Computed values

With PET-OMat-S (machine-learned potential), we obtain for Co5 Ti1 (F-43m) (on the lattice of HfCo5) an isotropic shear modulus μ (Hill approximation) of 61.62 GPa, a modulus of elasticity (Hill average) of 160.8 GPa, a C11 of 202.4 GPa, a C12 of 104.3 GPa, a C44 of 71.80 GPa and a Voigt-Reuss-Hill Poisson ratio ν_VRH of 0.304.

Calculations on Au7 Hf1 Pt1 (Imm2) with SevenNet-0 (machine-learned potential) yield an isotropic shear modulus μ (Hill approximation) of 11.86 GPa, a modulus of elasticity (Hill average) of 34.58 GPa, a Voigt-Reuss-Hill Poisson ratio ν_VRH of 0.458, a longitudinal wave velocity of the polycrystalline aggregate of 2.928 km/s, a speed of sound (shear waves, polycrystal) of 0.814 km/s and a Debye characteristic temperature from elastic data of 105.3 K.

With SevenNet-0 (machine-learned potential), we obtain for Cu1 Ni1 Ru4 Ta2 (P4/mmm) an isotropic shear modulus μ (Hill approximation) of 40.02 GPa, a modulus of elasticity (Hill average) of 113.8 GPa, a C11 of 283.2 GPa, a C12 of 213.9 GPa, a C13 of 227.9 GPa and a C33 of 301.9 GPa.

Calculations on Ir2AlB (Cmcm) with PET-OMat-S (machine-learned potential) yield an isotropic shear modulus μ (Hill approximation) of 104.5 GPa, a modulus of elasticity (Hill average) of 275.2 GPa, a Voigt-Reuss-Hill Poisson ratio ν_VRH of 0.317, a longitudinal wave velocity of the polycrystalline aggregate of 5.252 km/s, a speed of sound (shear waves, polycrystal) of 2.717 km/s and a Debye characteristic temperature from elastic data of 391.4 K.

Calculations on Rn (Fm-3m) with PET-MAD-S 1.6+D3(BJ) (machine-learned potential) yield an isotropic shear modulus μ (Hill approximation) of 0.66 GPa, a modulus of elasticity (Hill average) of 1.85 GPa, a C11 of 3.60 GPa, a C12 of 3.23 GPa, a C44 of 1.42 GPa and a Voigt-Reuss-Hill Poisson ratio ν_VRH of 0.408.

Calculations on cubic ZrO₂ with DFT (PBEsol) yield an isotropic shear modulus μ (Hill approximation) of 110.3 GPa, a modulus of elasticity (Hill average) of 289.1 GPa, a C11 of 548.8 GPa, a C12 of 107.2 GPa and a C44 of 66.56 GPa. Experiment gives ZrO2 (Fm-3m) a Young's modulus of 200 GPa (cubic, ceramic, 293 K), a C11 of 410 GPa (cubic, single crystal, Y2O3-stabilised, 4-20 wt% Y2O3), a C12 of 110 GPa (cubic, single crystal, Y2O3-stabilised, 4-20 wt% Y2O3) and a C44 of 60 GPa (cubic, single crystal, Y2O3-stabilised, 4-20 wt% Y2O3). Experiment gives ZrO2 (baddeleyite, P21/c) a shear modulus of 97 GPa.

Calculations on Co1 Ni4 Pt1 (Pmmm) with MACE-MPA-0 (machine-learned potential) yield an isotropic shear modulus μ (Hill approximation) of 98.35 GPa, a modulus of elasticity (Hill average) of 256.5 GPa, a Voigt-Reuss-Hill Poisson ratio ν_VRH of 0.304, a longitudinal wave velocity of the polycrystalline aggregate of 5.537 km/s, a speed of sound (shear waves, polycrystal) of 2.938 km/s and a Debye characteristic temperature from elastic data of 428.5 K.

Calculations on Cu2HgSiS2Te2 (Fmm2) with PET-OMAD-S (machine-learned potential) yield an isotropic shear modulus μ (Hill approximation) of 20.78 GPa, a modulus of elasticity (Hill average) of 55.87 GPa, a Voigt-Reuss-Hill Poisson ratio ν_VRH of 0.344, a longitudinal wave velocity of the polycrystalline aggregate of 3.787 km/s, a speed of sound (shear waves, polycrystal) of 1.845 km/s and a Debye characteristic temperature from elastic data of 217.1 K.

Calculations on Cl1 F3 Pd1 Rb2 (Amm2) (on the lattice of K2PdF3Cl) with DFT (r2SCAN) yield an isotropic shear modulus μ (Hill approximation) of 15.66 GPa, a modulus of elasticity (Hill average) of 41.59 GPa, a Voigt-Reuss-Hill Poisson ratio ν_VRH of 0.328, a longitudinal wave velocity of the polycrystalline aggregate of 3.699 km/s and a speed of sound (shear waves, polycrystal) of 1.873 km/s.

With PET-OMat-S (machine-learned potential), we obtain for Al2 Cr1 In1 (I4/mmm) an isotropic shear modulus μ (Hill approximation) of 51.16 GPa, a modulus of elasticity (Hill average) of 127.9 GPa, a highest phonon frequency at q = 0 for the cell used in the calculation of 322.3 cm⁻¹, a Voigt-Reuss-Hill Poisson ratio ν_VRH of 0.250, a longitudinal wave velocity of the polycrystalline aggregate of 5.198 km/s and a speed of sound (shear waves, polycrystal) of 3.000 km/s.

Calculations on Mo2CrRhN (P4/mmm) with MACE-MPA-0 (machine-learned potential) yield an isotropic shear modulus μ (Hill approximation) of 93.82 GPa, a modulus of elasticity (Hill average) of 250.6 GPa, a C11 of 470.6 GPa, a C12 of 167.8 GPa, a C13 of 162.0 GPa and a C33 of 373.6 GPa.

With optPBE-vdW, we obtain for C15 PuNi2 (Fd-3m) (remark: doubtful: the cell is unstable against strain in DFT) an isotropic shear modulus μ (Hill approximation) of 47.72 GPa, a modulus of elasticity (Hill average) of 126.9 GPa, a C11 of 178.3 GPa, a C12 of 96.74 GPa, a C44 of 53.02 GPa and a Voigt-Reuss-Hill Poisson ratio ν_VRH of 0.329.

Calculations on Ga1 Ni2 Pt1 Sc4 (R-3m) with MACE-MPA-0 (machine-learned potential) yield an isotropic shear modulus μ (Hill approximation) of 44.60 GPa, a modulus of elasticity (Hill average) of 116.8 GPa, a C11 of 168.3 GPa, a C12 of 72.29 GPa, a C13 of 67.37 GPa and a C33 of 167.2 GPa.

Calculations on Cd4 Hg1 S6 Zn1 (P3m1) (on the lattice of Cd4HgZnSe6) with Stillinger-Weber (force field) yield an isotropic shear modulus μ (Hill approximation) of 33.25 GPa, a modulus of elasticity (Hill average) of 80.66 GPa, a C11 of 95.60 GPa, a C12 of 26.05 GPa, a C13 of 20.72 GPa and a C33 of 95.59 GPa.

With DFT (PBEsol), we obtain for N3 W1 Y1 (P2₁/m) an isotropic shear modulus μ (Hill approximation) of 41.48 GPa, a modulus of elasticity (Hill average) of 108.6 GPa, a Voigt-Reuss-Hill Poisson ratio ν_VRH of 0.309, a longitudinal wave velocity of the polycrystalline aggregate of 4.704 km/s and a speed of sound (shear waves, polycrystal) of 2.472 km/s.

With PET-OMat-S (machine-learned potential), we obtain for Be2NiPdO6 (R3) an isotropic shear modulus μ (Hill approximation) of 63.51 GPa, a modulus of elasticity (Hill average) of 156.2 GPa, a C11 of 341.5 GPa, a C12 of 53.82 GPa, a C13 of 7.64 GPa and a C33 of 139.8 GPa.